DFT (PBEsol) gives the (112̄0) surface of TlCdInBr₆ (P312) (14.0 Å thin film) a surface energy of 0.1 J/m².
r2SCAN meta-GGA predicts that the (0 0 1) surface of TiAl₈ (I4/mmm) (5.8 Å thin film) has a surface energy of 1.3 J/m².
r2SCAN meta-GGA gives v_{Zn} (q = 0) (site 1 of 2) in TaPd₅Zn₄ (P4/mmm) (pure-element reservoirs, 40-atom supercell) a formation energy of 1.5 eV.
r2SCAN meta-GGA gives a neutral Ti-on-Ge antisite in HfTiGe (P4/nmm) (24-atom cell, from the pure elements) a formation energy of 3.6 eV.